First-principles data

orthorhombic strontium lanthanum oxide (Sr2La2O5) (space group Cmcm) by DD-r2SCANH with spin-orbit coupling -> difference between the lowest direct and fundamental band gaps (E_dir − Eg) in DD-r2SCANH 0.09 eV
Cu2Mn3O8 (space group C2/m), neutral O vacancy by r2SCAN+U -> ΔM_tot per vacancy 2 μ_B
Zr2Pd3Cu (space group P4mm) by r²SCAN -> total magnetic moment per atom 0.0 μB/atom
Y2Zr2N3 (space group C2/m), (31-1) surface by r²SCAN (remark: on (31−1), O next to Y and Zr, H to N) -> E_ads(dissociated H2O, adjacent fragments, r2SCAN) -1.16 eV
rocksalt SrTe (space group Fm-3m) by derived from a search for surface states (r2SCAN+rVV10) -> bulk bandgap retention at the surface with a semilocal functional 100 %
Tl24MgHg7Br40 (space group I-4m2) by HSEsol -> cell volume per atom 32 A^3/atom
tetragonal WZnAl2 intermetallic (space group I4/mmm), (112) surface plane, slab: large by r²SCAN -> E_ads(N) from r2SCAN -1.65 eV
orthorhombic calcium vanadium nitride (Ca3VN3) (space group Cmcm) by DD-r2SCANH -> theoretical band gap Eg 2.1 eV